compound  space group  system  method  remark  result
α-Al2O3  No. 167  Zr_Al–N_O, charge -1, spin 1/2, about C1 symmetry, nucleus: O with 3 Al at 1.81 to 2.04 Å and 1 Zr at 2.22 Å, 2.22 Å from the atom with the most spin  DD-PBE0 on HSE06 geometries  the sign means little, as η is near 1  ¹⁷O quadrupolar coupling constant CQ 2.55 MHz
hafnium oxide (HfO2)  No. 29  Ti_Hf–Sc_Hf, charge 0, spin 1/2, about C1 symmetry, nucleus: O with 3 Hf at 2.13 to 2.21 Å and 1 Ti at 2.28 Å, 2.61 Å from the atom with the most spin  r2SCAN on HSE06 geometries  a lower, rearranged state exists; the electron may be partly the host's own  ¹⁷O quadrupolar coupling constant CQ -2.46 MHz; atomic spin population (Voronoi partitioning) 0.040 electrons